Task: estimate the harmonic transition-state theory on optB88-vdW//rev-vdW-DF2 result for the reaction TaCpN(CO)* → TaCpN* + CO* on N-terminated ε-TaN(10-11) (remark: the same calculation in rev-vdW-DF2 missed its lab check on barriers).
Answer: log10 of the forward rate constant in s⁻¹ (200 °C) 7.2, log10 of the forward rate constant in s⁻¹ (300 °C) 8.2, log10 of the forward rate constant in s⁻¹ (400 °C) 8.9 and log10 of the backward rate constant in s⁻¹ (300 °C, per site at unit coverages) 8.4

Q: What does harmonic transition-state theory on RPBE//rev-vdW-DF2 give for the transfer of the acetylacetonate ligand from adsorbed Al(acac)I to the Al/Sc-terminated Al3Sc(111) surface to give adsorbed AlI (acac: acetylacetonate) (remark: DFT didn't follow the whole path)?
A: The log10 of the forward rate constant in s⁻¹ (200 °C) is 4.7, the log10 of the forward rate constant in s⁻¹ (300 °C) is 6.4, the log10 of the forward rate constant in s⁻¹ (400 °C) is 7.6 and the log10 of the backward rate constant in s⁻¹ (300 °C, per site at unit coverages) is 3.1.

Q: What does harmonic transition-state theory on optB88-vdW//rev-vdW-DF2 give for the H-transfer step from adsorbed CH3OH to the Mo(321) surface, CH3OH* → CH2OH* + H* (remark: the same calculation in rev-vdW-DF2 missed its lab check on barriers)?
A: The log10 of the forward rate constant in s⁻¹ (200 °C) is 5.8, the log10 of the forward rate constant in s⁻¹ (300 °C) is 6.9, the log10 of the forward rate constant in s⁻¹ (400 °C) is 7.7, the log10 of the backward rate constant in s⁻¹ (300 °C, per site at unit coverages) is 1.0 and the log10 of the reaction probability per collision from the gas (300 °C) is -0.7.

Task: estimate the harmonic transition-state theory on optB88-vdW//rev-vdW-DF2 result for the β-Mo2N(001) surface reaction MoNCl2(ad) + H(ad) → MoNCl(ad) + HCl(ad) (Mo/N termination) (remark: the same calculation in rev-vdW-DF2 missed its lab check on barriers; probably too high; no saddle, and the path may rise further).
Answer: log10 of the forward rate constant in s⁻¹ (200 °C, per site at unit coverages) -10.4, log10 of the forward rate constant in s⁻¹ (300 °C, per site at unit coverages) -5.9, log10 of the forward rate constant in s⁻¹ (400 °C, per site at unit coverages) -2.8 and log10 of the backward rate constant in s⁻¹ (300 °C, per site at unit coverages) 8.3

Q: What does harmonic transition-state theory on RPBE//rev-vdW-DF2 give for the reaction Ir(CH2CHCHCH2)(Cp)* + O* → Ir(CH2CHCHCH2)* + cyclo[CH(O)CHCHCHCH]* on Ir(211) (remark: the barrier may be far too high, as the path may not begin at the reactant's lowest pose; DFT didn't follow the whole path)?
A: The log10 of the forward rate constant in s⁻¹ (200 °C, per site at unit coverages) is -27.6, the log10 of the forward rate constant in s⁻¹ (300 °C, per site at unit coverages) is -20.6, the log10 of the forward rate constant in s⁻¹ (400 °C, per site at unit coverages) is -15.6 and the log10 of the backward rate constant in s⁻¹ (300 °C, per site at unit coverages) is -30.7.

Q: What does harmonic transition-state theory on rev-vdW-DF2 give for the loss of one O atom from adsorbed CO2 to the Al/Rh-terminated RhAl(110) surface, leaving CO* and O* (remark: this method missed its lab check on barriers)?
A: The log10 of the forward rate constant in s⁻¹ (200 °C) is 9.4, the log10 of the forward rate constant in s⁻¹ (300 °C) is 10.1, the log10 of the forward rate constant in s⁻¹ (400 °C) is 10.6, the log10 of the backward rate constant in s⁻¹ (300 °C, per site at unit coverages) is -1.4 and the log10 of the reaction probability per collision from the gas (300 °C) is -2.0.

Task: estimate the harmonic transition-state theory on RPBE//rev-vdW-DF2 result for the reaction AlH(CH3)2* + CoCl2* → AlH(CH3)2Cl* + CoCl* on Al/Co-terminated CoAl(110) (remark: the program warned about an electronic state; close to its periodic image, so may depend on the cell's size; only an estimate, as no saddle converged; further bonds break past the saddle).
Answer: log10 of the forward rate constant in s⁻¹ (200 °C, per site at unit coverages) 8.9, log10 of the forward rate constant in s⁻¹ (300 °C, per site at unit coverages) 9.4, log10 of the forward rate constant in s⁻¹ (400 °C, per site at unit coverages) 9.7 and log10 of the backward rate constant in s⁻¹ (300 °C, per site at unit coverages) 6.4

Q: What does harmonic transition-state theory on RPBE//rev-vdW-DF2 give for the reaction Zr(CH3)Cp2* → Zr(CH3)(Cp)* + (Cp)* on Si-terminated ZrSi2(021) (axes c < a < b) (remark: DFT didn't follow the whole path; further bonds break past the saddle)?
A: The log10 of the forward rate constant in s⁻¹ (200 °C) is 6.0, the log10 of the forward rate constant in s⁻¹ (300 °C) is 7.4, the log10 of the forward rate constant in s⁻¹ (400 °C) is 8.3 and the log10 of the backward rate constant in s⁻¹ (300 °C, per site at unit coverages) is 4.8.